{"formula": "MgCo6As4", "sg": "P-6m2", "xc": "r2SCAN", "density of electronic states at εF [per eV per atom]": 0.31}
{"formula": "AgZnF5", "sg": "P-1", "xc": "r2SCAN", "valence-band separation Ev1 − Ev2 [eV]": 0.29}
{"formula": "CaSc2S4", "sg": "Cmcm", "xc": "r2SCAN", "Ca-site Vzz [×10²¹ V/m²]": 2.77, "ηQ(Ca)": 0.28, "magnitude of the Ca quadrupole coupling constant [MHz]": 2.74, "frequency of the uppermost Ca NQR line [MHz]": 0.582, "Sc-site Vzz [×10²¹ V/m²]": -2.06, "ηQ(Sc)": 0.29}
{"formula": "CsMnUS3", "sg": "Cmcm", "xc": "r2SCAN+rVV10", "Cs-site Vzz [×10²¹ V/m²]": 7.04, "ηQ(Cs)": 0.35, "magnitude of the Cs quadrupole coupling constant [MHz]": 0.584, "frequency of the uppermost Cs NQR line [MHz]": 0.123, "Mn-site Vzz [×10²¹ V/m²]": -5.09, "ηQ(Mn)": 0.22}
{"formula": "Ba2YGeSe5", "sg": "Cmc21", "xc": "r2SCAN+rVV10", "n(Ba 5p) per atom summed over filled states": 6.0, "centroid of the occupied Ba 5p PDOS (EF = 0) [eV]": -13.59, "n(Y 4d) per atom summed over filled states": 1.7, "n(Ge 4s) per atom summed over filled states": 1.5, "centroid of the occupied Ge 4s PDOS (EF = 0) [eV]": -8.97, "n(Ge 4p) per atom summed over filled states": 2.2}
{"formula": "Cs3MnI5", "sg": "I4/mcm", "xc": "r2SCAN+U+rVV10", "electron effective mass in the ab plane [m_e]": 13, "electron effective mass along the c axis [m_e]": 2.3}
{"formula": "Ba3BiP", "sg": "P2_1/c", "xc": "r2SCAN+rVV10 shifted to the HSE06 gap", "calculated optical absorption onset relative to Eg [eV]": 0.23, "E_onset (direct absorption, α = 10/μm) [eV]": 1.63, "direct optical absorption coefficient α at λ = 589 nm [per μm]": 30, "limiting efficiency of a 0.5-micrometre-thick solar cell based on the direct absorption spectrum [%]": 26.7}
{"formula": "Ca4Cu3Am2O8Cl4", "sg": "I4/mmm", "xc": "r2SCAN+U+rVV10", "average Bader volume per Ca atom [Å3]": 12.3, "average Bader volume per Cu atom [Å3]": 9.8, "average Bader volume per Am atom [Å3]": 16.3, "average Bader volume per O atom [Å3]": 11.8, "average Bader volume per Cl atom [Å3]": 26.4}
{"formula": "ZrTaB4", "sg": "P6/mmm", "xc": "r2SCAN", "shear modulus of elasticity [GPa]": 230, "E [GPa]": 541, "Poisson coefficient": 0.18, "ρ [g/cm³]": 9.05, "bulk modulus −V(∂P/∂V) [GPa]": 277, "universal anisotropy": 0.19}
{"formula": "Na2CuPdF8", "sg": "Cmmm", "xc": "r2SCAN", "volume [Å³/atom]": 13}
{"formula": "Sc4Zr2C3S3", "sg": "C2/c", "xc": "r2SCAN", "calculated energy band gap [eV]": 0.0}
{"formula": "MnCo3Ir12", "sg": "P4/mmm", "xc": "r2SCAN", "magnitude of the Mn spin magnetic moment with spin-orbit coupling [μB]": 3.42, "magnitude of the Co spin magnetic moment with spin-orbit coupling [μB]": 1.92, "net μ_spin (SOC) [μB per formula unit]": 0.22}